Calculated properties

Crystal & Symmetry & Functional & Shear modulus μ [GPa] & E [GPa] & Poisson ratio (ν) & Crystal density [g/cc] & Bulk modulus under hydrostatic loading [GPa] & Universal anisotropy index A^U \\
\hline
rock-salt terbium monoselenide & Fm-3m, No. 225 & DFT (r2SCAN) & 35.3 & 93.5 & 0.32 & 8.25 & 87.9 & 5.6 \\
LaCu3Si2 & C2/m, No. 12 & DFT (r2SCAN) & 55.1 & 142 & 0.29 & 6.53 & 113 & 0.68 \\
gamma-NaAsSe2 & Pc & r²SCAN+rVV10 & 9.8 & 25.6 & 0.30 & 4.16 & 21.1 & 2.5 \\
Zr2PdGa & Amm2 & DFT (r2SCAN) & 45.9 & 123 & 0.34 & 7.79 & 128 & 1.5 \\
NiNb2O6 & P321 & r²SCAN+U & 93.6 & 243 & 0.30 & 5.71 & 198 & 0.12 \\
Zr4SiTe5 & C2/m, No. 12 & r²SCAN+rVV10 & 37.7 & 92.6 & 0.23 & 6.31 & 56.7 & 0.33 \\
CaYPdZn & Amm2, No. 38 & DFT (r2SCAN) & 19.7 & 53.0 & 0.35 & 5.28 & 55.9 & 0.58 \\
CaCu2Ga2 & I4/mmm, No. 139 & DFT (r2SCAN) & 33.4 & 87.7 & 0.31 & 5.83 & 77.9 & 0.54 \\
La3Zn2Sn2 & Immm, No. 71 & DFT (r2SCAN) & 34.8 & 87.0 & 0.25 & 6.50 & 57.6 & 0.29 \\
CaPdCuP2 & I-4m2 & DFT (r2SCAN) & 54.2 & 140 & 0.29 & 5.63 & 111 & 0.41 \\
MgZr9In2 & P4/mmm, No. 123 & DFT (r2SCAN) & 50.6 & 129 & 0.27 & 6.66 & 93.3 & 0.60 \\
Y3InO & Ama2 & r²SCAN+rVV10 & 35.5 & 88.8 & 0.25 & 5.20 & 58.2 & 0.18 \\